Calculated properties

crystal	method	remark	E_m of the Ru–vacancy complex on Ir sites, ∥ [001] [eV]	E_m of the Ru–vacancy complex on Ir sites, ∥ [1-20] [eV]	E_m of the Ru interstitial/interstitialcy along [001] [eV]	E_m of the Ru interstitial/interstitialcy along [1-20] [eV]
Ru diffusion along the Σ5 (210)[001] symmetric tilt grain boundary in fcc Ir	RPBE	the same calculation in r2SCAN missed its lab check	1.33	1.69	1.27	1.39